DFT results

| Formula | Space group | System | Theory | Remark | Result |
|---|---|---|---|---|---|
| FeIr2Rh intermetallic | - | (100) surface slab, t_film ≈ 8 Å, surface ∥ parent {110}_tet, Ru replacing the outermost Fe | LDA | - | DOS within ~0.2 eV of E_F 1.393 states/eV per atom; spin polarisation near the Fermi level -0.57 %; largest local magnetic moment (spin contribution) 2.309 μ_B |
| In2Ga5P6As | P1 | neutral P vacancy (site 1 of 6), 42-atom cell | r2SCAN | - | average outward displacement of the defect's nearest neighbors -0.234 Å; largest atomic shift in the host crystal 0.460 Å |
| hexagonal TaTi3Cu3 intermetallic | P6mm | - | r2SCAN+SOC | - | calculated VBM–CBM gap 0.00 eV |
| SrCaO2 | I41/amd | - | MACE-MPA-0 (machine-learned potential) | - | cell volume per atom 15.9 Å³/atom |
| Nb3Ir | Pm-3n | - | r2SCAN-L | - | DOS within ~0.4 eV of E_F 0.747 states/eV per atom |
| Ca2LaIr | Pnma | (100) surface, 11.3 Å film | HSE12s | - | calculated VBM–CBM gap 0.00 eV |
| tetragonal Zr5TaGe4 (zirconium tantalum germanide) | P4/m | neutral native germanium interstitial (Ge_i), 30-atom cell, chemical potentials of the pure elements | vdW-DF-C09 | doubtful: it includes the strain energy of another functional's geometry | defect formation enthalpy ΔH_f -0.11 eV |
| orthorhombic SrSc2TiO6 (strontium scandium titanium oxide) | Pmn21 | neutral hydrogen in an interstitial position (H_i), 40-atom cell, chemical potentials of the pure elements | SOGGA | doubtful: it includes the strain energy of another functional's geometry | defect formation enthalpy ΔH_f 1.06 eV |
| orthorhombic Cs2Li4AsSb | Pmm2 | substitutional platinum impurity at the lithium site (Pt_Li) (next to 1 As, 3 Li and 2 Sb), 1 out of 16 | RS-DDH | doubtful | calculated max. energy gap near E_F 0.647 eV; calculated gap between the highest occupied and lowest unoccupied levels 0.647 eV; net spin magnetization integrated over the cell 1 μ_B |
| hexagonal Nb2CN | P-6m2 | (11-20) surface plane, t_film = 6.0 Å | v2-sregTM | - | E_vac − E_F 3.99 eV |
| GeO2 | - | (001) film, about 10 Å thick | HISS | - | IP 10.44 eV |
| orthorhombic Ti3PdAl2 intermetallic | Cmmm | substitutional indium impurity at the palladium site (In_Pd), 1 out of 6 | r2SCAN+SOC | - | DOS within ~0.4 eV of E_F 0.927 states/eV per atom |